Simulation summary

transition state of the gas-phase oxidative addition Rh(C2H4)2(acac) + N2H4 → Rh(C2H4)2(acac)(NH2)2, singlet path; acac: acetylacetonate; ωB97X-D3(BJ) (remark: spin-contaminated); breaking N–N bond length 2.06 Å; Mayer bond index of the cleaving N–N bond 0.55; Rh···N distance, shorter forming bond 1.96 Å; Rh-N Mayer bond order of the shorter forming bond 0.72; Rh-N distance of the longer forming bond 2.14 Å; Rh-N Mayer bond order of the longer forming bond 0.61